DFT results

CoPd (R-3m) / PBEsol+DMFT / largest paramagnetic-state d-shell local moment at long times 1.855 μ_B / maximum short-time (τ = 0) d-shell moment 1.954 μ_B
Co2AgS4 (Fd-3m, cubic) / PBEsol+DMFT / largest paramagnetic-state d-shell local moment at long times 0.096 μ_B / maximum short-time (τ = 0) d-shell moment 1.320 μ_B / quasi-particle mass in units of the bare band mass 1.128
CuVO3 (Im-3, cubic) / PBEsol+DMFT / largest paramagnetic-state d-shell local moment at long times 0.646 μ_B / maximum short-time (τ = 0) d-shell moment 1.533 μ_B / quasi-particle mass in units of the bare band mass 3.192
Gd2Mn2O7 (C2/m, monoclinic) / PBEsol+DMFT / largest paramagnetic-state d-shell local moment at long times 2.790 μ_B / maximum short-time (τ = 0) d-shell moment 3.080 μ_B
MnCdZn2 (I4/mmm, tetragonal) / PBEsol+DMFT / largest paramagnetic-state d-shell local moment at long times 3.078 μ_B / maximum short-time (τ = 0) d-shell moment 3.257 μ_B
Mn2PtIn (F-43m), on the lattice of Mn2CoIn / PBEsol+DMFT / largest paramagnetic-state d-shell local moment at long times 3.280 μ_B / maximum short-time (τ = 0) d-shell moment 3.489 μ_B
RbAgRuCl6 (P312, trigonal) / PBEsol+DMFT / largest paramagnetic-state d-shell local moment at long times 1.754 μ_B / maximum short-time (τ = 0) d-shell moment 2.129 μ_B
Co2ZrSi2 (I4/mmm), -3% uniaxial strain along [100] / PBEsol+DMFT / largest paramagnetic-state d-shell local moment at long times 0.111 μ_B / maximum short-time (τ = 0) d-shell moment 1.349 μ_B / quasi-particle mass in units of the bare band mass 1.201